When the reaction Cl* + Si3H8 → H* + SiH(SiH3)2Cl on Si₀.₅Ge₀.₅(100)-(2×1) slab with one Cl adsorbed on each atom of the surface dimers (1.22 nm² supercell) is calculated with ωB97M-V//r2SCAN+rVV10 (remark: not checked against measurements; one random arrangement of the alloy), the reaction energy to the adsorbed products, relative to the separated reactants is -0.70 eV, the E(separated products) − E(separated reactants) is -0.24 eV and the ΔE_des (gaseous product) is 0.46 eV.

When the reaction MoCl5 → MoCl4* + Cl* at a full inhibitor layer of bis(dimethylamino)dimethylsilane (bound by SiMe2(NMe2)2 + H* → SiC4H12N* + C2H7N; 2.0 per nm²), less one molecule per cell, on amorphous MoO3 with 4.1 OH per nm² (a model of molybdenum's native oxide) (1.46 nm² cell) is calculated with rev-vdW-DF2//r2SCAN+rVV10 (remark: not checked against measurements; a surface atom is drawn up, over an unknown barrier; one patch of a glass that a learned potential made; the reference layer relaxed to a lower form), the reaction energy to the adsorbed products, relative to the separated reactants is -1.15 eV.

When the reaction MoOCl4 → MoOCl3* + Cl* on W(110)-(2×1)-O (0.5 ML, threefold hollow sites) (1.13 nm² supercell) is calculated with RPBE//r2SCAN+rVV10 (remark: not checked against measurements; a structure isn't fully relaxed), the reaction energy to the adsorbed products, relative to the separated reactants is -1.08 eV.

When the reaction [C6H6N]* + MoCl5 → Cl* + [C6H6N]MoCl4 at a full inhibitor layer of aniline (bound by aniline → C6H6N* + H*; 3.6 per nm²), less one molecule per cell, on clean CoSi₂(111) surface with Si-Co-Si trilayer termination (1.10 nm² supercell) is calculated with r2SCAN+rVV10 (remark: not checked against measurements), the E(separated products) − E(separated reactants) is -0.38 eV.

We ran rev-vdW-DF2//r2SCAN+rVV10 on the reaction Hf(NMe2)4 → C8H23HfN4* + H* (by C-H scission; Hf(NMe2)4 = tetrakis(dimethylamido)hafnium) at a full inhibitor layer of 1,3-diisopropylimidazol-2-ylidene (bound by IiPr → C9H15N2* + ½ H2; 1.9 per nm²), less one molecule per cell, on bare Ru(0001) (1.57 nm² cell) (remark: not checked against measurements) and found that its reaction energy to the adsorbed products, relative to the separated reactants is -1.55 eV.

When the reaction O-H* + MoO2Cl2 → O-MoO2Cl* + HCl at a full inhibitor layer of (dimethylamino)dimethyl(3,3,3-trifluoropropyl)silane (bound by SiMe2(C2H4CF3)(NMe2) + H* → SiC5H10F3* + C2H7N; 2.1 per nm²) on OH-terminated amorphous SiO₂ (4.1 OH nm⁻²) (1.45 nm² supercell) is calculated with HSE06-D3(BJ)//r2SCAN+rVV10 (remark: not checked against measurements; one patch of a glass that a learned potential made; the slab has a lower form), the reaction energy to the adsorbed products, relative to the separated reactants is 0.15 eV and the E(separated products) − E(separated reactants) is 0.43 eV.

When the reaction RuO4 → RuO3* + O* at a full inhibitor layer of methanesulfonic acid (bound by MeSO3H → CH3SO3* + ½ H2; 5.6 per nm²), less one molecule per cell, on clean TiN(100) (1.78 nm² supercell) is calculated with optB88-vdW//r2SCAN+rVV10 (remark: not checked against measurements), the reaction energy to the adsorbed products, relative to the separated reactants is -2.59 eV.

We ran rev-vdW-DF2//r2SCAN+rVV10 on the reaction MoO2Cl2 → MoO2Cl* + Cl* at a full inhibitor layer of aniline (bound by aniline → C6H6N* + ½ H2; 3.7 per nm²) on bare (110) face of copper (1.08 nm² supercell) (remark: not checked against measurements; includes a rearrangement of the surface; the inhibitors move aside, over an unknown barrier) and found that its reaction energy to the adsorbed products, relative to the separated reactants is -1.61 eV.

We ran optB88-vdW//r2SCAN+rVV10 on the reaction O-H* + RuO4 → O-RuO3(OH)* on hydroxylated rutile SnO₂(110) surface, terminal OH density 4.7 nm⁻² and bridging OH density 4.7 nm⁻² (1.29 nm² supercell) (remark: not checked against measurements; includes a surface proton's move; sensitive to the slab's thickness; the product is barely a minimum) and found that its reaction energy to the adsorbed products, relative to the separated reactants is 0.56 eV.

When the reaction Hf(NEtMe)4 → C12H31HfN4* + H* (by C-H scission; Hf(NEtMe)4 = tetrakis(ethylmethylamido)hafnium) on bare NiSi(010) slab cut from the Pnma cell with b as its shortest edge (2.26 nm² supercell) is calculated with RPBE//r2SCAN+rVV10 (remark: not checked against measurements; the slab has a lower form), the reaction energy to the adsorbed products, relative to the separated reactants is 1.67 eV.

When the reaction O-H* + MoCl5 → O-MoCl4* + HCl (with that O pulled off the surface) on hydroxylated m-HfO₂(1̄11) (2.3 terminal OH/nm², 2.3 bridging OH/nm²) (1.31 nm² supercell) is calculated with optB88-vdW//r2SCAN+rVV10 (remark: not checked against measurements; other bonds change too), the reaction energy to the adsorbed products, relative to the separated reactants is -2.99 eV, the E(separated products) − E(separated reactants) is -2.52 eV and the ΔE_des (gaseous product) is 0.46 eV.

We ran RPBE//r2SCAN+rVV10 on the reaction C3H9Si* + H2 → C3H10Si + H* at a full inhibitor layer of (diethylamino)trimethylsilane (bound by SiMe3(NEt2) → C4H10N* + SiC3H9*; 1.3 per nm²) on bare (110) face of molybdenum (1.54 nm² supercell) (remark: r2SCAN+rVV10 missed its lab check on layers' densities and losses) and found that its E(separated products) − E(separated reactants) is -0.71 eV.

We ran rev-vdW-DF2//r2SCAN+rVV10 on the reaction O-[C5H13O2Si]* + HfCl4 → O-HfCl3* + [C5H13O2Si]Cl at a full inhibitor layer of trimethoxy(propyl)silane (bound by Si(nPr)(OMe)3 + H* → SiC5H13O2* + CH4O; 2.0 per nm²), less one molecule per cell, on amorphous WO3 with 4.1 OH per nm² (a model of tungsten's native oxide) (1.46 nm² cell) (remark: not checked against measurements; one patch of a glass that a learned potential made) and found that its E(separated products) − E(separated reactants) is 0.21 eV.

When the reaction Si-H* + Ru(tmm)(CO)3 → Si-Ru(CO)3(tmm·H)* (Ru(tmm)(CO)3 = tricarbonyl(trimethylenemethane)ruthenium) at a full inhibitor layer of butanethiol (bound by BuSH + NH2* → C4H9S* + NH3; 3.4 per nm²) on NH₂- and H-passivated Si(100)-(2×1) with one of each on every dimer and the NH₂ groups lined up on a single side of the row (1.18 nm² supercell) is calculated with optB88-vdW//r2SCAN+rVV10 (remark: not checked against measurements), the reaction energy to the adsorbed products, relative to the separated reactants is 0.18 eV.

When the reaction [C2H5O]* + HfCl4 → Cl* + [C2H5O]HfCl3 at a full inhibitor layer of ethanol (bound by EtOH → C2H5O* + ½ H2; 7.8 per nm²), less one molecule per cell, on bare cubic TaN(100), distorted (1.54 nm² cell) is calculated with r2SCAN+rVV10 (remark: not checked against measurements; in the adsorbed product the ligand only bridges to the surface; its electronic state is in doubt; the ideal slab's distortion is peculiar to this cell), the reaction energy to the adsorbed products, relative to the separated reactants is 1.27 eV.

When the reaction [C6H6N]* + Ru(EtCp)2 → EtCp* + [C6H6N]Ru(EtCp) (Ru(EtCp)2 = bis(ethylcyclopentadienyl)ruthenium) at a full inhibitor layer of aniline (bound by aniline + OH* → C6H6N* + H2O; 3.6 per nm²), less one molecule per cell, on OH-terminated wz-CoO(0001), 5.7 bridge-bonded OH per nm², a model for cobalt's native oxide (1.40 nm² supercell) is calculated with optB88-vdW//r2SCAN+rVV10 (remark: not checked against measurements; this method nearly closes the oxide's gap), the E(separated products) − E(separated reactants) is 2.48 eV.